Simulation summary

| Formula | Symmetry | System | Method | Spin population summed over all B atoms [electrons] | Spin population summed over all Be atoms [electrons] | Spin population summed over all N atoms [electrons] |
|---|---|---|---|---|---|---|
| h-BN | P6₃/mmc | Be-N pair (Be_B–N_B), at the experimental lattice constants, 0 charge state, spin-1/2, near-Cs symmetry | r2SCAN on HSE06 geometries | 0.12 | 0.01 | 0.87 |